Crystal, Symmetry, Case, Theory, Theoretical electronic band gap [eV], experiment
C6H3Cl3, C2/c, pressure: 4 GPa, HSE06+D3, 4.19, -
Mg2Pb4Se5Te, P-3m1, ε_biax = +2.4% in the (11-20) plane, DD-RSH-CAM, 0.68, -
Pt3Cu2, R-3m, -, HSE12, 0.00, -
Gd9ZnGa2, Cmmm, -, HISS, 0.00, -
SiSe2, P-3m1, -, HSE06+D3(BJ), 1.07, SiSe2 (phase not stated): band gap = 2.4 eV
AgBC4N4, P-43m, +0.8% strain applied along the [001] axis, GGA-PBEsol, 4.15, -
1T-SiTe2, -, -, r2SCAN+rVV10, 0.00, -
Ga5Ru2Sr, Immm, under +3% shear between [010] and [100], HISS, 0.00, -
TiAu4, I4/m, -, optPBE-vdW, 0.00, -
RuPd8Fe2, C2/m, -, r²SCAN, 0.00, -
Ti2P2O9, P21/c, -0.8% strain applied along the [010] axis, LDA, 3.07, -
Y2SeO6, I-42m, "(110) biaxial strain, ε∥ = -3%, ε⊥ = 0", TPSSh, 4.99, -